Relaxed structures from a DFT study of F on O's site next to interstitial H in SiO2 (P3221)

They can include metastable forms and reference structures, such as a clean host or a free molecule. Learned potentials proposed many of the starting structures, and made any amorphous part.

A periodic cell (FHO95Si48, charge -2), relaxed in HSE06:
145
Lattice="-12.2981 4.2602 0 -2.4596 -12.7805 0 7.3788 4.2602 10.8321" pbc="T T T"
Si -8.682 -6.275 0.003
Si -6.028 -10.463 0.082
Si -13.889 -6.616 0.057
O -9.576 -1.822 0.611
O -7.051 2.518 0.622
F -13.599 -8.181 0.691
O -7.264 -6.071 0.746
O -2.242 -6.028 0.689
O -4.676 -1.725 0.67
O -12.082 2.214 0.695
O -4.668 -10.073 0.78
O -12.459 -6.04 0.922
O -9.828 -6.703 1.023
O -4.738 -6.76 1.086
O -2.261 -2.641 1.093
O -12.051 -2.529 1.074
O -7.118 -2.529 1.133
O -9.52 1.899 1.12
O -4.627 1.766 1.185
Si -3.38 -10.649 1.681
Si -11.251 -6.512 1.798
Si -6.153 -6.542 1.809
Si -1.17 -6.518 1.787
Si -8.574 -2.294 1.779
Si -3.642 -2.245 1.796
Si -10.962 1.999 1.815
Si -6.082 2.013 1.802
O -1.575 0.699 2.298
O -9.086 -3.662 2.444
O -6.633 0.634 2.434
O -6.613 -7.916 2.502
O -1.667 -7.833 2.536
O -4.218 -3.58 2.478
O -11.277 0.565 2.509
O -11.448 -7.933 2.566
O -1.002 -5.34 2.88
O -8.486 -1.155 2.915
O -3.425 -1.098 2.896
O -3.519 -9.667 3.046
O -10.967 -5.419 2.983
O -6.023 -5.414 2.958
O 1.363 -1.178 3.014
O -6.036 3.118 2.984
Si -2.46 0.078 3.463
Si -10.026 -4.297 3.598
Si -5.111 -4.269 3.619
Si -0.041 -4.259 3.576
Si -7.558 -0.021 3.579
Si -9.987 4.224 3.646
Si -7.548 -8.545 3.651
Si -2.598 -8.525 3.651
O -0.958 -3.063 4.141
O -10.941 -3.138 4.249
O -8.507 1.089 4.249
O -3.441 1.148 4.178
O -8.452 -7.398 4.327
O -3.544 -7.394 4.319
O -6.077 -3.175 4.291
O 1.391 1.115 4.308
O -1.527 -0.553 4.634
O -4.128 -4.883 4.737
O -6.616 -0.655 4.721
O -1.622 -9.116 4.802
O -9.064 -4.892 4.754
O 0.761 -4.916 4.811
O -9.082 3.575 4.829
O -4.17 3.589 4.803
Si -1.074 -1.942 5.295
Si 1.297 -6.301 5.426
Si -8.523 -6.238 5.445
Si -3.61 -6.24 5.431
Si -6.103 -2.016 5.415
Si -8.551 2.186 5.433
Si -3.595 2.201 5.377
Si 1.331 2.271 5.425
O -9.542 -1.817 6.048
O -4.628 -1.767 5.994
O 0.341 -1.743 6.04
O -7.07 -5.958 6.08
O -2.145 -5.999 6.056
O -7.082 2.366 6.058
O -2.174 2.502 6.072
O 2.783 2.507 6.08
O -2.136 -2.448 6.386
O -4.613 1.617 6.49
O 0.294 -6.794 6.591
O -4.613 -6.69 6.605
O 2.751 -2.574 6.597
O -7.09 -2.473 6.592
O 0.318 1.809 6.595
O -7.055 6.079 6.629
Si -3.567 -2.278 7.102
Si -1.159 -6.516 7.221
Si 1.305 -2.259 7.224
Si -6.039 1.889 7.201
Si -1.147 2.026 7.214
Si -6.057 -6.403 7.263
Si -8.539 -2.235 7.251
Si 3.782 2.062 7.262
O -3.979 -3.715 7.681
O -1.629 0.636 7.848
O -1.7 -7.887 7.868
O 3.257 -7.887 7.889
O 0.735 -3.599 7.898
O 3.281 0.675 7.909
O -4.106 4.99 7.902
O -6.53 0.572 7.957
O 3.766 -5.299 8.307
O -3.451 -1.163 8.256
O 1.405 -1.106 8.348
O -5.902 3.101 8.254
O -1.081 -5.404 8.378
O -5.961 -5.263 8.385
O -1.11 3.145 8.376
O 3.82 3.205 8.394
Si -4.94 -4.111 8.952
Si -2.595 -0.017 8.962
Si 2.324 0.024 9.027
Si -5.044 4.245 8.974
Si -0.175 4.278 9.029
Si 2.363 -8.496 9.084
Si -0.18 -4.256 9.054
Si -7.525 -0.046 9.108
O -5.598 -2.78 9.446
O 3.832 -3.064 9.611
O -3.554 1.111 9.595
O -6.069 5.286 9.635
O -1.143 -3.134 9.683
O 1.369 1.155 9.662
O -1.097 5.406 9.689
O 1.476 -7.354 9.779
O -3.976 -4.83 10.043
O -1.668 -0.61 10.137
O -4.116 3.604 10.126
H 4.511 -7.091 10.179
O 0.739 -4.878 10.209
O 3.217 -0.602 10.207
O 5.694 3.503 10.181
O 0.751 3.638 10.183
O -6.763 -0.688 10.318
Si 3.715 -2.015 10.813
Si 6.174 2.119 10.82
Si -3.643 2.21 10.77
Si 1.273 2.263 10.828
Si -1.128 6.6 10.784

A periodic cell (FHO95Si48), relaxed in HSE06:
145
Lattice="-12.2981 4.2602 0 -2.4596 -12.7805 0 7.3788 4.2602 10.8321" pbc="T T T"
Si -6.071 -10.546 0.003
Si -8.487 -6.327 0.006
Si -3.617 -6.236 0.048
Si -8.555 2.213 0.001
O -12.032 -5.999 0.603
O -4.609 -1.757 0.647
O -12.005 2.429 0.582
O -4.621 -10.32 0.659
O -7.056 -6.117 0.697
O -2.182 -5.953 0.72
O -7.103 2.459 0.65
F -9.35 -1.518 0.776
O -9.567 -6.728 1.13
O -7.044 -2.571 1.135
O -2.166 -11.019 1.186
O -4.593 -6.733 1.229
O -12.031 -2.45 1.173
O -2.162 -2.505 1.165
O -9.559 1.716 1.16
O -4.632 1.75 1.152
Si -3.622 -10.79 1.831
Si -11.026 -6.5 1.762
Si -8.452 -2.262 1.836
Si -3.613 -2.256 1.814
Si -11.021 1.978 1.777
Si -6.081 1.994 1.805
Si -6.048 -6.53 1.876
Si -1.178 -6.495 1.867
O -9.128 -3.624 2.333
O -11.537 -7.886 2.399
O -6.519 -7.914 2.542
O -1.704 -7.895 2.454
O -4.145 -3.627 2.465
O 0.747 -3.628 2.476
O -6.582 0.621 2.483
O -1.677 0.621 2.496
O -10.967 -5.385 2.925
O 1.326 -1.11 2.886
O -6.001 3.141 2.933
O -3.562 -9.66 2.979
O -6.017 -5.37 3
O -3.544 -1.139 2.975
O -1.093 -5.413 3.052
O -8.319 -1.264 3.08
Si -10.021 -4.238 3.535
Si -10.018 4.264 3.546
Si -7.53 -8.531 3.635
Si -2.625 -8.521 3.618
Si -5.065 -4.237 3.641
Si -2.622 -0.004 3.643
Si -0.157 -4.25 3.653
Si -7.484 -0.019 3.655
O -8.468 -7.37 4.236
O -10.936 -3.094 4.195
O -8.535 1.064 4.214
O 1.374 1.149 4.219
O -3.555 -7.381 4.265
O -5.968 -3.082 4.309
O -1.101 -3.122 4.302
O -3.572 1.121 4.294
O -9.06 -4.856 4.675
O -9.096 3.595 4.686
O -1.672 -9.137 4.763
O -4.116 -4.872 4.78
O 0.794 -4.865 4.802
O -6.533 -0.562 4.84
O -1.696 -0.627 4.805
O -4.199 3.606 4.826
Si -8.58 2.221 5.336
Si -3.619 -6.261 5.423
Si 1.298 -6.275 5.392
Si -8.539 -6.217 5.36
Si 1.305 2.256 5.389
Si -6.049 -1.964 5.473
Si -1.164 -1.998 5.455
Si -3.653 2.234 5.46
O -7.086 2.436 5.886
O -7.085 -5.948 5.999
O -9.543 -1.805 6.034
O 2.754 2.486 6.047
O -2.172 -6.042 6.086
O 0.3 -1.752 6.073
O -4.604 -1.734 6.14
O -2.194 2.49 6.086
O 0.292 -6.81 6.533
O 2.76 -2.495 6.549
O 0.292 1.752 6.531
O -7.073 6.08 6.535
O -4.649 -6.754 6.559
O -7.078 -2.452 6.616
O -2.149 -2.491 6.632
O -4.657 1.746 6.631
Si -6.166 2.018 7.138
Si -1.143 -6.558 7.216
Si -6.109 -6.479 7.171
Si 1.315 -2.255 7.219
Si -8.554 -2.248 7.224
Si -1.148 1.985 7.205
Si 3.774 2.011 7.201
Si -3.596 -2.241 7.29
O -1.631 0.58 7.816
O -6.724 0.668 7.82
O -4.221 4.936 7.79
O -1.661 -7.929 7.876
O -9.043 -3.633 7.88
O -4.124 -3.621 7.922
O 0.798 -3.63 7.874
O 3.289 0.619 7.851
O -6.197 3.259 8.167
O -6.02 -5.383 8.345
O -1.028 -5.443 8.371
O 3.739 -5.361 8.359
O 1.416 -1.138 8.374
O -1.056 3.085 8.375
O 3.839 3.124 8.365
O -3.499 -1.127 8.456
Si -5.204 4.301 8.893
Si 2.31 -8.522 9.025
Si -5.08 -4.281 9.039
Si -0.113 -4.297 9.025
Si -7.596 0.012 9.012
Si -2.466 -0.034 9.046
Si 2.35 0.005 9.012
Si -0.145 4.233 9.03
O 1.418 1.159 9.632
O -6.096 5.43 9.611
O 1.362 -7.395 9.668
O -6.04 -3.176 9.7
O -1.079 -3.217 9.712
O 3.828 -3.113 9.739
O -1.091 5.369 9.662
O -3.202 1.128 9.846
H -5.617 1.419 9.753
O -4.315 3.524 9.994
O -6.659 -0.688 10.122
O -1.464 -0.692 10.107
O -4.162 -4.93 10.191
O 0.834 -4.899 10.18
O 3.248 -0.611 10.202
O 0.776 3.626 10.208
O 5.687 3.648 10.204
Si -4.446 1.959 10.399
Si -6.114 -2.026 10.821
Si 1.328 2.245 10.818
Si 6.194 2.247 10.81

A periodic cell (FHO95Si48, charge +2), relaxed in HSE06:
145
Lattice="-12.2981 4.2602 0 -2.4596 -12.7805 0 7.3788 4.2602 10.8321" pbc="T T T"
Si -8.576 -6.218 0.012
Si -8.581 2.254 0.019
Si -6.118 -10.527 0.052
O -4.709 -1.747 0.609
O -4.675 -10.296 0.731
O -7.157 -5.974 0.724
O -2.278 -6.001 0.683
O -9.605 -1.764 0.715
O -12.01 2.473 0.682
O -7.131 2.511 0.652
Si -1.278 -9.468 0.925
O -12.057 -5.631 0.992
O -12.08 -2.583 1.004
O -2.264 -2.45 0.967
O -4.702 -6.792 1.117
O -9.659 -6.682 1.115
O -7.142 -2.53 1.122
O -9.569 1.696 1.171
O -4.682 1.744 1.171
O -2.201 -10.682 1.399
Si -1.175 -6.529 1.698
Si -3.685 -2.245 1.734
Si -6.125 -6.519 1.829
Si -8.564 -2.289 1.831
Si -6.139 1.995 1.814
Si -10.999 -6.437 1.944
Si -10.998 1.951 1.853
Si -3.729 -10.714 1.952
O -1.66 -8.17 2.137
O -11.599 -7.85 2.417
O 0.698 -3.68 2.45
O -4.129 -3.632 2.412
O -6.655 0.609 2.436
O -6.63 -7.909 2.458
O -9.079 -3.673 2.475
O -1.62 0.623 2.529
O -3.536 -1.124 2.872
O -1.025 -5.598 2.984
O -5.96 -5.421 2.997
O -8.467 -1.191 3.005
O 1.38 -1.172 2.987
O -6.056 3.114 2.968
O -3.733 -9.57 3.103
O -10.807 -5.485 3.227
Si -2.601 -8.553 3.589
Si -7.57 -8.537 3.61
Si -0.177 -4.352 3.631
Si -5.047 -4.244 3.6
Si -7.552 -0.019 3.617
Si -2.62 -0.046 3.628
Si -9.98 4.244 3.614
Si -9.887 -4.264 3.737
O -3.255 -7.193 4.064
O -8.499 -7.383 4.243
O -5.985 -3.107 4.241
O -1.176 -3.261 4.258
O -8.504 1.104 4.264
O -3.544 1.108 4.252
O 1.401 1.107 4.317
O -10.819 -3.128 4.391
O -1.556 -9.148 4.629
O -9.002 3.626 4.731
O 0.779 -4.91 4.79
O -4.089 -4.833 4.765
O -1.738 -0.747 4.768
O -6.584 -0.607 4.766
O -4.175 3.609 4.759
O -8.887 -4.837 4.86
Si -3.504 -6.208 5.343
Si -8.48 -6.288 5.424
Si -1.216 -2.124 5.418
Si -6.06 -1.986 5.4
Si -8.542 2.238 5.409
Si -3.629 2.239 5.402
Si 1.363 2.279 5.418
Si 1.346 -6.233 5.505
O -7 -6.148 6.027
O 0.25 -1.868 6.025
O -4.608 -1.755 6.047
O -2.168 2.51 6.02
O -2.096 -5.964 6.067
O -7.085 2.449 6.059
O 2.794 2.553 6.105
O -9.528 -1.615 6.172
O -4.525 -6.898 6.388
O -2.204 -2.603 6.603
O -7.065 -2.47 6.573
O 2.735 -2.477 6.569
O -4.614 1.729 6.571
O 0.31 1.899 6.559
O -7.041 6.024 6.588
O 0.342 -6.735 6.667
Si -5.951 -6.685 7.111
Si 1.274 -2.266 7.205
Si -3.639 -2.239 7.236
Si -6.066 1.977 7.208
Si 3.803 1.98 7.227
Si -1.16 2.056 7.193
Si -1.138 -6.486 7.26
Si -8.481 -2.172 7.255
O -9.048 -3.576 7.847
O -1.611 0.644 7.817
O -4.019 4.733 7.787
O -1.691 -7.869 7.867
O 0.793 -3.632 7.909
O -6.568 0.612 7.904
O 3.241 0.622 7.863
O -4.256 -3.54 7.964
O -5.855 -5.596 8.298
O -3.513 -1.089 8.347
O 1.321 -1.101 8.324
O -1.105 -5.375 8.424
O -5.994 3.11 8.363
O -1.142 3.175 8.353
O 3.963 -5.445 8.527
O 3.94 3.058 8.453
Si 2.3 -8.466 8.95
Si -5.105 -4.383 9.009
Si -2.555 0.037 8.97
Si 2.244 0.031 8.99
Si -5.003 4.221 8.953
Si -0.197 4.299 9.01
Si -0.154 -4.242 9.059
Si -7.516 0.083 9.083
F -6.306 -3.504 9.615
O 3.776 -3.042 9.615
O -3.484 1.201 9.585
O 1.313 1.191 9.598
O -5.909 5.434 9.552
O -1.127 5.455 9.639
O -1.078 -3.111 9.726
O 1.419 -7.443 9.771
H 4.35 -8.56 9.995
O 5.973 3.709 10.071
O 0.792 -4.909 10.187
O -1.656 -0.581 10.154
O 3.143 -0.574 10.196
O -4.15 3.658 10.2
O 0.7 3.666 10.188
O -4.233 -4.872 10.257
O -6.592 -0.328 10.36
Si 3.651 -1.963 10.807
Si 6.286 2.155 10.798
Si -3.605 2.26 10.779
Si 1.216 2.269 10.795

A periodic cell (FHO95Si48, charge +1, net moment 1 μB), relaxed in HSE06:
145
Lattice="-12.2981 4.2602 0 -2.4596 -12.7805 0 7.3788 4.2602 10.8321" pbc="T T T"
Si -6.044 -10.541 0.05
Si -8.48 -6.272 0.005
Si -3.573 -6.345 0.001
Si -10.985 -2.013 0.03
Si -6.084 -2.021 0.018
Si -8.515 2.26 0.015
Si -13.406 -5.477 0.539
O -11.912 -6.123 0.558
O -2.123 -6.095 0.649
O -7.025 -6 0.637
O -9.521 -1.749 0.635
O -11.94 2.461 0.632
O -7.055 2.537 0.622
O -4.612 -10.29 0.722
O -4.647 -1.718 0.678
O -2.191 -2.379 1.038
O -2.124 -10.861 1.185
O -9.461 -6.784 1.18
O -4.589 -6.81 1.16
O -7.084 -2.503 1.182
O -11.963 -2.448 1.238
O -4.624 1.736 1.161
O -9.493 1.802 1.216
Si -10.931 -6.547 1.779
Si -6.033 -6.507 1.803
Si -8.539 -2.243 1.817
Si -3.613 -2.2 1.804
Si -6.077 2.016 1.798
Si -3.572 -10.713 1.883
Si -1.132 -6.471 1.859
Si -10.942 2.045 1.856
O -6.632 0.648 2.427
O -11.461 -7.899 2.467
O -6.586 -7.867 2.458
O -9.067 -3.613 2.471
O -4.047 -3.596 2.465
O 0.82 -3.569 2.521
O -1.557 0.658 2.526
O -1.6 -7.786 2.654
O -10.925 -5.395 2.913
O -5.926 -5.368 2.94
O -1.13 -5.251 2.906
O -3.469 -1.082 2.943
O 1.35 -1.036 2.946
O -3.525 -9.578 3.019
O -8.488 -1.112 2.962
O -5.984 3.13 2.954
Si -7.529 -8.498 3.6
Si -10.019 -4.256 3.598
Si -5.021 -4.217 3.601
Si -0.174 -4.191 3.632
Si -7.558 0.036 3.596
Si -2.562 0.048 3.641
Si -9.982 4.33 3.618
Si -2.606 -8.455 3.714
O -8.496 -7.372 4.223
O -10.994 -3.142 4.236
O -5.97 -3.063 4.2
O -8.492 1.178 4.24
O -3.525 1.201 4.212
O -3.585 -7.317 4.272
O -1.104 -3.048 4.268
O 1.425 1.247 4.26
O -6.613 -0.581 4.75
O -9.104 -4.884 4.774
O 0.7 -4.892 4.785
O -4.14 -4.82 4.813
O -9.106 3.672 4.795
O -4.144 3.68 4.777
O -1.726 -9.094 4.903
O -1.722 -0.587 4.861
Si -8.572 -6.271 5.391
Si 1.241 -6.278 5.387
Si -3.629 -6.212 5.435
Si -6.085 -1.964 5.375
Si -8.567 2.288 5.408
Si -3.627 2.288 5.4
Si -1.212 -1.986 5.477
Si 1.285 2.291 5.485
O -7.115 -6.056 6.049
O -9.578 -1.767 5.971
O -7.107 2.56 6.028
O -2.175 -5.997 6.088
O 0.237 -1.763 6.134
O -4.658 -1.717 6.071
O -2.183 2.506 6.071
O 2.716 2.544 6.192
O -7.112 -2.501 6.504
O -4.653 1.762 6.528
O -4.63 -6.768 6.568
O 0.286 -6.779 6.59
O -2.24 -2.544 6.594
O 2.733 -2.488 6.564
O 0.265 1.718 6.594
O -7.108 5.996 6.556
Si -8.567 -2.234 7.119
Si -6.106 -6.622 7.167
Si -1.171 -6.522 7.235
Si 1.289 -2.275 7.241
Si -3.686 -2.243 7.242
Si -6.113 1.99 7.158
Si -1.189 1.995 7.233
Si 3.764 1.949 7.257
O -6.68 0.599 7.72
O -9.081 -3.633 7.774
O -4.163 4.763 7.778
O -1.692 -7.897 7.884
O 0.809 -3.679 7.864
O -4.318 -3.584 7.898
O -1.721 0.634 7.897
O 3.247 0.574 7.89
O 3.765 -5.413 8.304
O -6.026 -5.571 8.39
O -1.08 -5.414 8.401
O 1.374 -1.181 8.421
O -3.558 -1.147 8.405
O -6.031 3.041 8.387
O -1.112 3.128 8.378
O 3.955 3.006 8.495
Si 2.329 -8.503 8.938
Si -7.51 -0.071 8.924
Si -5.128 -4.396 9.003
Si -0.117 -4.29 9.031
Si -5.059 4.169 8.978
Si -0.165 4.247 9.035
Si 2.329 -0.059 9.061
Si -2.621 -0.021 9.061
O -5.965 5.359 9.622
F -6.286 -3.515 9.665
O 3.913 -3.244 9.721
O -1.025 -3.145 9.694
O -3.571 1.084 9.75
O 1.425 1.087 9.733
O -1.089 5.38 9.712
O 1.48 -7.469 9.775
O -6.454 -0.843 9.856
H -7.899 -4.313 9.982
O 6.027 3.681 10.03
O -4.163 -4.905 10.171
O 0.835 -4.945 10.159
O 3.302 -0.71 10.168
O -1.656 -0.649 10.188
O -4.135 3.604 10.166
O 0.78 3.598 10.165
Si 6.324 2.151 10.812

A periodic cell (FHO95Si48, charge +1, net moment 1 μB), relaxed in HSE06:
145
Lattice="-12.2981 4.2602 0 -2.4596 -12.7805 0 7.3788 4.2602 10.8321" pbc="T T T"
Si -8.508 -6.322 0.006
Si -3.608 -6.264 0.006
O -4.617 -10.305 0.638
O -12 -6.021 0.623
O -12.019 2.484 0.646
O -7.099 2.488 0.644
O -7.059 -6.083 0.654
O -2.14 -6.028 0.651
O -4.688 -1.757 0.707
F -9.649 -1.71 0.712
O -7.201 -2.505 1.007
O -2.199 -2.495 1.126
O -9.561 1.724 1.137
O -4.628 1.752 1.138
O -2.157 -11.017 1.164
O -9.543 -6.757 1.162
O -4.589 -6.751 1.185
O -11.985 -2.461 1.256
Si -3.617 -10.79 1.805
Si -11.008 -6.536 1.786
Si -6.052 -6.543 1.823
Si -3.631 -2.26 1.818
Si -11.007 1.986 1.797
Si -6.074 2.004 1.789
Si -1.195 -6.506 1.866
Si -8.499 -2.29 1.867
O -11.53 -7.914 2.425
O 0.77 -3.662 2.436
O -9.144 -3.63 2.39
O -6.591 0.62 2.441
O -6.547 -7.924 2.478
O -1.682 -7.903 2.467
O -4.132 -3.651 2.452
O -1.672 0.61 2.451
O -8.463 -1.122 2.93
O -5.992 3.118 2.949
O -3.552 -9.668 2.963
O -10.955 -5.415 2.95
O -6.013 -5.397 2.959
O -1.122 -5.382 3.004
O -3.534 -1.152 2.981
O 1.376 -1.162 2.959
Si -7.515 -8.534 3.613
Si -2.622 -8.537 3.622
Si -10.032 -4.282 3.603
Si -5.069 -4.268 3.61
Si -0.155 -4.247 3.623
Si -7.515 0.022 3.609
Si -2.603 -0.002 3.615
Si -9.995 4.25 3.595
O -8.454 -7.384 4.235
O -10.937 -3.123 4.241
O -6.009 -3.114 4.233
O -8.481 1.134 4.238
O 1.371 1.13 4.242
O -3.548 -7.388 4.26
O -1.07 -3.095 4.259
O -3.546 1.137 4.252
O -9.039 -4.881 4.713
O -1.674 -9.153 4.768
O -4.143 -4.884 4.773
O 0.787 -4.885 4.763
O -6.609 -0.634 4.76
O -1.673 -0.606 4.785
O -9.056 3.635 4.753
O -4.152 3.625 4.794
Si -8.519 -6.257 5.383
Si -3.61 -6.26 5.412
Si 1.3 -6.266 5.409
Si -6.076 -2.01 5.411
Si -1.151 -1.984 5.426
Si -3.615 2.245 5.419
Si 1.314 2.247 5.403
Si -8.547 2.256 5.4
O -7.063 -6.005 6.021
O -2.15 -6.007 6.039
O -9.535 -1.773 6.031
O -7.081 2.482 6.025
O 2.773 2.482 6.04
O -4.627 -1.763 6.063
O 0.3 -1.745 6.076
O -2.161 2.485 6.066
O -4.607 -6.752 6.58
O 0.301 -6.774 6.563
O -7.083 -2.506 6.566
O -2.161 -2.495 6.575
O 2.758 -2.507 6.563
O -4.618 1.741 6.583
O 0.316 1.762 6.573
O -7.059 6.044 6.553
Si -6.07 -6.496 7.192
Si -1.156 -6.525 7.198
Si -8.54 -2.265 7.203
Si -3.616 -2.262 7.217
Si 1.308 -2.262 7.221
Si -6.084 1.997 7.189
Si -1.139 1.992 7.209
Si 3.78 1.994 7.201
O -1.703 -7.907 7.816
O -9.064 -3.642 7.843
O -1.636 0.596 7.843
O 3.286 0.602 7.845
O -4.138 4.903 7.836
O -4.134 -3.635 7.872
O 0.779 -3.641 7.858
O -6.605 0.635 7.87
O -6.008 3.139 8.338
O -6.016 -5.389 8.359
O -1.071 -5.429 8.374
O 3.822 -5.398 8.357
O 1.407 -1.151 8.386
O -3.528 -1.138 8.381
O -1.084 3.092 8.392
O 3.838 3.104 8.37
Si 2.31 -8.527 9.006
Si -5.076 -4.264 9.02
Si -0.136 -4.29 9.017
Si -2.515 -0.065 9.006
Si -7.545 -0.009 9.016
Si 2.352 -0.01 9.007
Si -5.086 4.293 8.973
Si -0.152 4.262 8.992
O 1.423 1.146 9.637
O 1.371 -7.399 9.66
O -1.09 -3.182 9.687
O -6.015 -3.131 9.668
O 3.839 -3.126 9.685
O -3.369 1.099 9.747
O -6.011 5.397 9.667
O -1.092 5.379 9.665
H -5.555 1.601 9.959
O -4.129 3.636 10.135
O 0.801 3.654 10.146
O -4.153 -4.9 10.179
O 0.812 -4.898 10.168
O -1.586 -0.676 10.157
O -6.599 -0.634 10.167
O 3.272 -0.622 10.185
O 5.711 3.64 10.163
Si 1.31 -6.28 10.819
Si -6.083 -2.013 10.824
Si -3.841 2.207 10.756
Si 1.307 2.27 10.775
Si 6.208 2.264 10.823
Si -1.169 6.504 10.822

A periodic cell (FHO95Si48, charge -1, net moment 1 μB), relaxed in HSE06:
145
Lattice="-12.2981 4.2602 0 -2.4596 -12.7805 0 7.3788 4.2602 10.8321" pbc="T T T"
H -2.959 -11.268 0.008
Si -6.077 -10.462 0.027
Si -13.694 -6.569 0.127
O -9.534 -1.808 0.607
O -4.637 -1.736 0.625
O -7.067 2.526 0.603
O -4.715 -10.031 0.734
O -7.177 -6.069 0.668
O -2.197 -6.017 0.684
O -12.031 2.329 0.677
O -12.273 -6.012 0.839
F -13.599 -7.99 0.996
O -4.68 -6.768 1.11
O -9.705 -6.696 1.083
O -2.207 -2.607 1.074
O -12.009 -2.491 1.108
O -7.08 -2.508 1.147
O -9.514 1.819 1.114
O -4.642 1.758 1.144
Si -3.494 -10.644 1.638
Si -11.129 -6.504 1.83
Si -6.116 -6.53 1.789
Si -1.144 -6.512 1.798
Si -8.541 -2.281 1.783
Si -3.609 -2.241 1.76
Si -10.951 1.98 1.814
Si -6.093 2.015 1.78
O -1.573 0.705 2.259
O -9.058 -3.65 2.446
O -6.633 0.639 2.419
O -6.607 -7.893 2.485
O -1.63 -7.871 2.487
O -4.166 -3.578 2.455
O -11.366 0.564 2.475
O -11.404 -7.915 2.573
O -6.011 -5.383 2.92
O -1.029 -5.373 2.936
O -8.478 -1.147 2.927
O -3.423 -1.077 2.853
O -6.026 3.125 2.95
O -3.514 -9.657 2.971
O -10.946 -5.388 2.995
O 1.438 -1.21 3.019
Si -2.468 0.083 3.445
Si -7.551 -8.532 3.623
Si -2.581 -8.528 3.606
Si -9.994 -4.264 3.611
Si -5.084 -4.252 3.588
Si -0.078 -4.259 3.594
Si -7.549 -0.006 3.577
Si -9.944 4.219 3.65
O -3.431 1.175 4.144
O -3.53 -7.389 4.243
O -1.002 -3.076 4.174
O -8.493 1.109 4.245
O -8.48 -7.395 4.282
O -10.907 -3.107 4.261
O -6.035 -3.143 4.257
O 1.405 1.102 4.282
O -1.538 -0.553 4.608
O -4.129 -4.886 4.72
O -6.604 -0.632 4.722
O -1.646 -9.148 4.769
O -9.045 -4.879 4.764
O 0.777 -4.885 4.809
O -9.041 3.593 4.845
O -4.184 3.6 4.784
Si -1.101 -1.934 5.308
Si -8.532 -6.254 5.42
Si -3.603 -6.257 5.38
Si 1.308 -6.267 5.434
Si -6.09 -2.001 5.394
Si -8.546 2.186 5.446
Si -3.604 2.214 5.362
Si 1.319 2.248 5.409
O -7.067 -6.016 6.04
O -2.143 -6.02 6.014
O -4.632 -1.742 6.012
O 0.321 -1.72 6.031
O -9.541 -1.771 6.08
O -7.092 2.332 6.114
O -2.178 2.508 6.051
O 2.764 2.501 6.075
O -2.155 -2.411 6.428
O -4.601 -6.741 6.546
O -4.611 1.62 6.48
O 0.3 -6.768 6.591
O 2.728 -2.58 6.583
O -7.084 -2.486 6.559
O 0.298 1.776 6.566
O -7.067 6.06 6.601
Si -3.591 -2.247 7.135
Si -6.048 -6.488 7.2
Si -1.169 -6.519 7.197
Si 1.283 -2.258 7.207
Si -8.522 -2.248 7.239
Si -6.021 1.869 7.231
Si -1.161 2.014 7.196
Si 3.773 2.036 7.24
O -4.048 -3.666 7.74
O -1.689 -7.898 7.842
O -1.669 0.629 7.83
O -4.089 4.906 7.844
O -9.019 -3.638 7.882
O 0.699 -3.605 7.858
O 3.272 0.654 7.893
O -6.47 0.532 8.002
O -5.963 -5.357 8.337
O -1.139 -5.393 8.347
O -3.502 -1.158 8.319
O -5.894 3.065 8.305
O 3.836 -5.374 8.367
O 1.395 -1.127 8.351
O -1.1 3.13 8.359
O 3.827 3.176 8.381
Si -5.007 -4.195 8.942
Si -0.225 -4.249 9.011
Si -2.605 -0.005 8.979
Si 2.325 0.001 9.02
Si -5.016 4.231 8.972
Si -0.162 4.265 9.004
Si 2.356 -8.515 9.051
Si -7.478 -0.081 9.131
O -5.861 -2.978 9.495
O -3.552 1.126 9.621
O -5.998 5.327 9.616
O 1.485 -7.357 9.744
O -1.167 -3.121 9.66
O 3.888 -3.122 9.662
O 1.375 1.128 9.668
O -1.082 5.408 9.651
O -4.071 -4.85 10.088
O -1.662 -0.599 10.142
O -4.083 3.63 10.14
O 0.7 -4.882 10.159
O 3.243 -0.637 10.177
O 5.736 3.547 10.157
O 0.766 3.627 10.159
O -6.729 -0.766 10.354
Si -1.246 -1.999 10.819
Si 3.755 -2.023 10.823
Si -3.611 2.237 10.789
Si 6.225 2.16 10.8
Si 1.294 2.257 10.815
Si -1.142 6.565 10.778
